formula; space group; case; method; remark; result
trigonal N4Nb2TaV; P3m1; -; PBEsol; -; average volume per atom 10.1 Å^3/atom
trigonal C3Hf3Ta2V; P3m1; -; r²SCAN; -; average volume per atom 14.5 Å^3/atom
tetragonal AsLaORu; P4/nmm; -; HSE06; -; density of states within about 0.2 eV of the Fermi energy 0.164 states/eV per atom
Hg2GeSiAs4; I-4; +2% uniaxial strain along [001], other dimensions held; PBEsol; -; lowest q = 0 optical phonon frequency ν_opt (minus sign if imaginary) 26.84 1/cm
tetragonal ClK2LiO; P4/mmm; -; HSE12s; -; theoretical VBM–CBM gap 3.85 eV
Ba2BeN2; I4/mmm; +0.75% uniaxial strain along [100]; evGW0@r²SCAN; -; theoretical VBM–CBM gap 1.59 eV
Li2CaPbBr6; R3; -; LC-ωPBE+SOC; -; "theoretical smallest valence-to-conduction band gap at the same k-point 8.741 eV; Hill shear modulus 10.04 GPa; aggregate Young's modulus Y (VRH) 26.12 GPa; C11 37.33 GPa; C12 18.96 GPa; C13 14.06 GPa"
Pt3Cd; Pm-3m; -; GAM; without LO-TO splitting; highest phonon wavenumber at q = 0 (without LO–TO splitting) 189 1/cm
orthorhombic CaH5KNa2; Immm; -; r²SCAN+D4; without LO-TO splitting; highest phonon wavenumber at q = 0 (without LO–TO splitting) 1473 1/cm
tetragonal BaPt2Zn2; I4/mmm; -; HSE06; -; ΔEf -0.71 eV per atom
monoclinic ordered CdPbSe0.5S1.5; C2; -; PBEsol; doubtful: the gap is so narrow that the bands may be inverted; hole conductivity effective mass (directional harmonic mean) 0.330 mₑ
cubic MoNb6Sn; Pm-3; -; HSE06; -; lowest q = 0 optical phonon frequency ν_opt (minus sign if imaginary) 116.3 1/cm